First-principles data

At the r2SCAN level, an O atom (bonded to 2 In and 1 Ga; 2.74 Å from the defect) at an O vacancy with one H 2.1 Å away (charge -1; as H on metal; the missing O was bonded to 3 In and 1 Zn; the metals nearest to the vacant site are In at 1.6 Å, In at 1.8 Å, Zn at 2.4 Å, In at 2.8 Å and In at 3.5 Å) in a-InGaZnO (In:Ga:Zn = 10:1:1) (remark: not checked against measurements; a learned potential made the glass; it may ionize in a larger cell; metals trap two of the electrons, and in HSE06 such forms are almost never as stable as charge +1; without the cell's charged background, about 0.2 eV higher per unit of positive charge; with the core hole its sign may differ) shows an initial-state O 1s binding-energy shift (relative to its element's mean in the defect-free film) of -0.03 eV and an initial-state O 1s binding-energy shift (relative to the same atom without the defect) of 0.10 eV.